Computed values

Q: What does r2SCAN+rVV10 give for BaZnSb₂ in Pnma?
A: The formation enthalpy is -0.76 eV/atom.

Q: What does r2SCAN meta-GGA give for YAu₄Zn₆ in P6̄m2?
A: The formation enthalpy is -0.39 eV/atom.

Task: estimate the r2SCAN+U+rVV10 result for HgCoCl₄ in P4̄2c.
Answer: formation enthalpy -0.83 eV/atom

Task: estimate the r2SCAN+U result for Co₃B₇O₁₃I in R3c.
Answer: formation enthalpy -2.28 eV/atom

Q: What does r2SCAN meta-GGA give for Pd₈SiTe₂ in C2/m?
A: The formation enthalpy is -0.37 eV/atom.

Task: estimate the r2SCAN meta-GGA result for Ti₂NbRh₂Al₅ in P4/mbm.
Answer: formation enthalpy -0.69 eV/atom

Task: estimate the r2SCAN meta-GGA result for MgMnSb in P4/nmm.
Answer: formation enthalpy -0.31 eV/atom

Task: estimate the r2SCAN meta-GGA result for CeCuOS in P4/nmm.
Answer: formation enthalpy -2.22 eV/atom

Q: What does r2SCAN+rVV10 give for PtS2Cl6 in P-1?
A: The formation enthalpy is -0.46 eV/atom.

Task: estimate the r2SCAN meta-GGA result for Mg3ZnIn2 in P4/mmm.
Answer: formation enthalpy -0.10 eV/atom

Q: What does r2SCAN meta-GGA give for ordered Hf₀.₅Ti₀.₅Nb₂ in P1̄?
A: The formation enthalpy is 0.06 eV/atom.

Q: What does r2SCAN meta-GGA give for Mg4As2O in I4/mmm?
A: The formation enthalpy is -1.33 eV/atom.

Q: What does r2SCAN meta-GGA give for Sr₂Pt₃Ga₄Sn in P4̄m2?
A: The formation enthalpy is -0.81 eV/atom.

Task: estimate the r2SCAN meta-GGA result for Sr₂ZnSbO₆ in R3̄.
Answer: formation enthalpy -2.17 eV/atom

Task: estimate the r2SCAN+rVV10 result for SnTe₂ in Ibam.
Answer: formation enthalpy -0.10 eV/atom

Q: What does r2SCAN meta-GGA give for Mn₂FeRh₃ in P4/mmm?
A: The formation enthalpy is -0.38 eV/atom.

Q: What does r2SCAN+U give for TlCoOsO₆ in P312?
A: The formation enthalpy is -1.07 eV/atom.

Q: What does r2SCAN meta-GGA give for SrWO₂N in P1?
A: The formation enthalpy is -2.20 eV/atom.

Q: What does r2SCAN meta-GGA give for Cr3NiN in P21/m?
A: The formation enthalpy is -0.19 eV/atom.

Q: What does r2SCAN+U give for Na₃V₃O₈ in C2/m?
A: The formation enthalpy is -2.40 eV/atom.

Q: What does r2SCAN+rVV10 give for La4GaSbO in Cmcm?
A: The formation enthalpy is -1.50 eV/atom.

Task: estimate the r2SCAN meta-GGA result for MgRh₃B in P6₃/mmc.
Answer: formation enthalpy -0.40 eV/atom

Task: estimate the r2SCAN meta-GGA result for HfCoGa in P6̄2m.
Answer: formation enthalpy -0.51 eV/atom

Q: What does r2SCAN meta-GGA give for KScHBP₂O₉ in P1̄?
A: The formation enthalpy is -2.65 eV/atom.

Task: estimate the r2SCAN meta-GGA result for LaMgPt₂ in R3̄m.
Answer: formation enthalpy -1.05 eV/atom

Task: estimate the r2SCAN+rVV10 result for Y8BTe4Se3 in R-3m.
Answer: formation enthalpy -1.67 eV/atom

Task: estimate the r2SCAN meta-GGA result for TaFeSi in Cmcm.
Answer: formation enthalpy -0.49 eV/atom

Task: estimate the r2SCAN+rVV10 result for Tl₂Mn₂SnSe₆ in C2/m.
Answer: formation enthalpy -0.59 eV/atom

Q: What does r2SCAN meta-GGA give for La₃Ir₂Ga₃ in Cmcm?
A: The formation enthalpy is -0.81 eV/atom.

Task: estimate the r2SCAN meta-GGA result for Mg₃Cu₈Sn in R3m.
Answer: formation enthalpy -0.11 eV/atom

Q: What does r2SCAN meta-GGA give for Ca₈IrAu₂ in Cm?
A: The formation enthalpy is -0.42 eV/atom.

Q: What does r2SCAN+U give for Dy₂VO₅ in P2₁/c?
A: The formation enthalpy is -3.46 eV/atom.